Calculated properties

Crystal, Space group, Functional, 400–700 nm absorption cross section per volume of a sphere in water in the small-particle limit [μm²/μm³], 700–1350 nm absorption cross section per volume of a sphere in water in the small-particle limit [μm²/μm³]
Mg8RhBi2, C2/m, r²SCAN, 12, 4.8